DFT results

[revPBE] GeCrTe₃, 2D slab: largest on-site spin moment = 2.809 μB
[DFT (PBE)] C40 chromium disilicide, Sn at the Si position (SnSi), 1 in 18: energy of substitution = 2.62 eV